GGA-PBE run on Co2CuNi2Pd3 (space group Pmm2, no. 25) finished: calculated band gap = 0.0 eV
GGA-PBEsol run on CdLi2Pb (space group Fm-3m, no. 225), gold substituting for cadmium (AuCd), substitution level 1/8 (remark: doubtful) finished: D(E) averaged from about 0.4 eV below to about 0.4 eV above EF = 0.297 states/eV per atom